{"formula": "Sc₂MnPt₃Si₄", "sg": "P4̄m2, No. 115", "xc": "r²SCAN", "formation energy [eV per atom]": -0.96}
{"formula": "Pd₆CuTe", "sg": "C2/m, No. 12", "xc": "r²SCAN", "formation energy [eV per atom]": -0.16}
{"formula": "K₂PuTa₂O₇", "sg": "I4/mmm, No. 139", "xc": "r²SCAN", "formation energy [eV per atom]": -2.92}
{"formula": "Pt₂ZnIn", "sg": "I4/mmm, No. 139", "xc": "r²SCAN", "formation energy [eV per atom]": -0.54}